Simulation summary

a shorted capacitor of wurtzite Al0.67Sc0.33N (0001) between Al(111) electrodes, 8 cation planes thick, ordered alloy with zigzag chains of the rarer cation, fcc Al strained to fit the film, abrupt single-domain model, polarized from bottom to top, with one N moved from the film's outermost layer into the electrode at the top interface, one per 55 Å², neutral cell by r2SCAN+rVV10 (remark: not checked against measurements; an electrode reconstructed) -> energy to move that N into the electrode 2.66 eV, number of electrons that the defect gives the bottom electrode's own atoms (Bader) -0.24, number of electrons that the defect gives the top electrode's own atoms (Bader) -2.20, Bader charge of the moved N -2.46 e, depth of the moved N past the electrode's first metal plane 3.04 Å
glassy CaMgSi2O6, reaction Ca-O + H2 → Ca-H + H-O of one molecule with one Ca-O bond, at one 2.33 Å bond picked as typical, with the attacked Ca bonded to 8 O, and the leaving O to 1 Si, 1 Mg and 2 Ca at angles of 84°, 91° and 140° to the bond, at the transition state by r2SCAN+rVV10 (remark: a learned potential made the glass; other bonds change too) -> Bader charge of the attacked Ca 1.63 e, Bader charge of the leaving O -1.49 e, Bader charge of the molecule's attacking H -0.54 e, Bader charge of the transferred H 0.45 e
gas-phase reaction BBr(NH2)2 + NH3 → B(NH2)3 + HBr by ωB97M-V//ωB97X-D3(BJ) (remark: this method missed its lab check on activation energies) -> activation enthalpy at 298 K (from separated reactants, singlet path) 17.0 kJ/mol
quartz (SiO2) (P3_221, trigonal), Zr dopant on a Si site complexed with a Zr dopant on a Si site, spin-polarized, total moment 0 μB at charge state 0 and 1 μB at charge state -1, not the lowest-energy structure but a metastable one at charge state -1 by HISS (remark: the same atoms are lower as another defect; the pair isn't bound at some charges; such values missed their lab check) -> vertical photoionization energy (electron release from charge -1) 2.31 eV, vertical emission energy if radiative (hole capture at charge -1) 6.67 eV
amorphous In-Ga oxide (In:Ga = 1:5), O atom (of a hydroxyl; neighbours Ga at 1.91 Å (which has 6 O), Ga at 2.13 Å (4 O), Ga at 2.18 Å (5 O); H at 0.978 Å; 0.98 Å from the defect) at interstitial H (charge -1; as a hydroxyl; nearest metals Ga at 2.2 Å, Ga at 2.3 Å, Ga at 2.3 Å, Ga at 2.6 Å and Ga at 2.7 Å) by HSE06 on r2SCAN geometries (remark: such values missed their lab check; a learned potential made the glass; metals trap two of the electrons, and in HSE06 such forms are almost never as stable as charge +1; includes a lasting rearrangement of the glass; the sign means little, as η is near 1) -> quadrupole coupling C_Q of ¹⁷O -4.59 MHz, field-gradient asymmetry η 0.91
Al3Sc (Pm-3m, cubic), random substitution of aluminum by ruthenium, defect-to-lattice-site ratio 5.8:100, corresponding to 8% of the aluminum positions by r2SCAN on PBEsol geometries -> rough share of the projected density of states at the Fermi level (on Sc) 50 %, rough share of the projected density of states at the Fermi level (on Al) 21 %, rough share of the projected density of states at the Fermi level (on Ru) 29 %
wurtzite GaN (P63mc), As on N's site next to P on N's site, charge +1, spin 1/2, about C1 symmetry, nucleus: Ga with 3 N at 1.92 to 1.93 Å and 1 As at 2.29 Å, 2.29 Å from the atom with the most spin, the higher in isotropic coupling's size of 2 such by hybrid DFT (HSE06) (remark: the isotropic part lacks core polarization) -> isotropic ⁶⁹Ga hyperfine coupling a -32.4 MHz, axial ⁶⁹Ga hyperfine coupling b (A∥ = a + 2b) -1.32 MHz
SiH3SiH2SiH2 adsorbed on Ru/Si-terminated CsCl-type RuSi(110) precovered with 6.2 CO per nm², 0.97 nm² cell by optB88-vdW//rev-vdW-DF2 (remark: the same calculation in rev-vdW-DF2 missed its lab check on clean surfaces) -> formation energy (against SiH4(g) and H2(g)) -1.13 eV
H_Mo in MoSi2(110) (tetragonal, Mo/Si termination, site depth 2.3 Å), vacancy formation included, H at the side of the vacancy by r2SCAN+rVV10 on rescaled rev-vdW-DF2 geometries (remark: the same calculation in rev-vdW-DF2 missed its lab check on pure metals) -> substitution energy (H taken from gaseous ½ H2, Mo returned to solid Mo) 4.26 eV, segregation energy (from the like site 4.6 Å deep, negative if this site is favored) -0.35 eV
B1 MgO, N dopant on an O site complexed with a Ti dopant on a Mg site, charge 0, spin 1/2, about C4v symmetry, nucleus: Mg with 5 O at 2.09 to 2.14 Å and 1 N at 2.12 Å, 2.91 Å from the atom with the most spin, mean of 4 alike by PBEsol on HSE06 geometries (remark: the isotropic part lacks core polarization) -> isotropic ²⁵Mg hyperfine coupling a 0.52 MHz, axial ²⁵Mg hyperfine coupling b (A∥ = a + 2b) -0.17 MHz
wurtzite AlN (P63mc), Si on Al's site next to Ti on Al's site, in its lowest form at each charge by hybrid DFT (HSE06) (remark: not checked against measurements) -> transition level above the valence band top at a hydrostatic volume change of -1.5% (+1/0) 4.402 eV, transition level above the valence band top at a hydrostatic volume change of +1.5% (+1/0) 4.320 eV, transition level above the valence band top at -2% biaxial strain in the (001) plane (+1/0) 4.666 eV, transition level above the valence band top at +2% biaxial strain in the (001) plane (+1/0) 4.053 eV, transition level above the valence band top at -1% strain under uniaxial stress along [100] in the most favourable orientation (+1/0) 4.424 eV, transition level above the valence band top at +1% strain under uniaxial stress along [100] in the most favourable orientation (+1/0) 4.303 eV
gaseous S2F2, name: disulfur difluoride by binary-encounter-Bethe (BEB) theory on G0W0 levels//ωB97X-D3(BJ) (remark: not checked against measurements) -> total electron-impact ionization cross section at 100 eV 8.53 Å², total electron-impact ionization cross section at 200 eV 7.18 Å², total electron-impact ionization cross section at 500 eV 4.43 Å², total electron-impact ionization cross section at 1000 eV 2.74 Å²
amorphous In-Ga-Zn-O (In:Ga:Zn = 5:1:3), Ga atom (bonded to 4 O; 3.52 Å from the defect) at an O vacancy holding one H (charge -1; as H on metal; the missing O was bonded to 2 In and 2 Zn; nearest metals Zn at 1.7 Å, Zn at 2.0 Å, In at 2.3 Å, In at 2.4 Å and Ga at 3.5 Å) by DFT (r2SCAN) (remark: such values missed their lab check; a learned potential made the glass; it may ionize in a larger cell; metals trap two of the electrons, and in HSE06 such forms are almost never as stable as charge +1) -> quadrupole coupling C_Q of ⁷¹Ga 22.5 MHz, field-gradient asymmetry η 0.59
amorphous In-Zn-O with In:Zn = 2:1, In atom (with a share of the trapped electrons; neighbours O at 2.13, 2.13 and 2.33 Å; H at 2.24 Å; nearest metal In at 2.73 Å; 1.71 Å from the defect) at an O vacancy holding one H (charge -1; as H on metal; the missing O was bonded to 3 In; nearest metals In at 1.7 Å, In at 2.3 Å, In at 2.5 Å, In at 3.0 Å and In at 3.0 Å) by HSE06 on r2SCAN geometries (remark: such values missed their lab check, which had only other elements; a learned potential made the glass; the structure isn't a minimum in HSE06; it may ionize in a larger cell; metals trap two of the electrons, and in HSE06 such forms are almost never as stable as charge +1) -> quadrupole coupling C_Q of ¹¹⁵In -368 MHz, field-gradient asymmetry η 0.50
Ti5Si3 (P6_3/mcm, hexagonal), vanadium dopant on a Ti site, most favorable crystallographically distinct site by DFT (r2SCAN) -> magnetic moment of V 0 μB, relaxation volume -4.4 Å³, shortest V-Ti distance 2.52 Å, shortest V-Si distance 2.58 Å
polar orthorhombic (Pca21) Hf0.5Zr0.5O2 with Sr on 3.12% of the cation sites and compensating vacancies on 1.56% of the O sites, (111) layer under equibiaxial strain of -1%, one Zr16Hf15SrO63 special quasi-random cell, domain-wall-free switching with interchange of spacer and polar sublayers by r2SCAN+rVV10 (remark: this method missed its lab check; real films switch at far lower fields) -> intrinsic coercive field from the path's steepest slope (forward) 11.1 MV/cm, intrinsic coercive field from the path's steepest slope (backward) 8.7 MV/cm